Simulation summary

## SnPtS2Se2, sheet
rSCAN results
theoretical E_gap: 1.0 eV

## InGaPSb (space group R3m), -0.8% uniaxial strain along [0001]
PBE results
theoretical E_gap: 0.0 eV

## CoPtSn4 (space group P4/mmm)
r²SCAN+rVV10 results
theoretical E_gap: 0.0 eV

## Ga2GeSiO7 (space group Cm)
PBEsol results
theoretical E_gap: 2.8 eV